Calculated properties

Within rev-vdW-DF2, Al(CH3CH(CH2)CH3)(Me-amd) adsorbed on Al/Ni-terminated NiAl(110) (Me-amd: N,N'-dimethylacetamidinate) is found to have a shortest bond from adsorbate Al to surface Ni of 2.35 Å, a shortest bond from adsorbate Al to surface Al of 2.94 Å, a shortest bond from adsorbate N to surface Al of 2.21 Å, a longest Al-C bond length within the adsorbate of 2.44 Å, a longest C-C bond length within the adsorbate of 1.54 Å and a longest Al-N bond length within the adsorbate of 2.02 Å.